- TaMo8Fe [P4/m], (101) surface: r²SCAN specific surface energy 3.2 J/m2
- KCsSb [R-3m, #166], (10-14) slab: r²SCAN specific surface energy 0.3 J/m2
- AlSbO4 [P2/c, #13], (22-1) slab: r²SCAN specific surface energy 1.6 J/m2
- Ti4Li2O9 [P3c1, #158], (10-14) slab: r²SCAN specific surface energy 1.1 J/m2